Calculated properties

At the PBE0-D3(BJ) level, gaseous ReCp(CO)2(NH3) shows a min. d(Re-C) (central atom–ligand) of 1.884 Å, a max. Re-C bond length (central atom to ligand) of 2.317 Å, a central-atom-to-ligand Re-N distance of 2.204 Å, an IAO partial charge of the central Re atom of 0.56 e and a net Bader charge on the Re center of 1.16 e.

At the PBE0-D3(BJ) level, gaseous Re(CO)4 shows a min. d(Re-C) (central atom–ligand) of 1.887 Å, a max. Re-C bond length (central atom to ligand) of 1.987 Å, an IAO partial charge of the central Re atom of 0.41 e and a net Bader charge on the Re center of 1.09 e.

At the PBE0-D3(BJ) level, gaseous ReMe(CO)5 shows a min. d(Re-C) (central atom–ligand) of 1.962 Å, a max. Re-C bond length (central atom to ligand) of 2.273 Å, an IAO partial charge of the central Re atom of 0.48 e and a net Bader charge on the Re center of 1.34 e.

According to PBE0-D3(BJ), gaseous ReCp(CO)2(PEt3) has a min. d(Re-C) (central atom–ligand) of 1.887 Å, a max. Re-C bond length (central atom to ligand) of 2.310 Å, a central-atom-to-ligand Re-P distance of 2.323 Å, an IAO partial charge of the central Re atom of 0.40 e and a net Bader charge on the Re center of 1.01 e.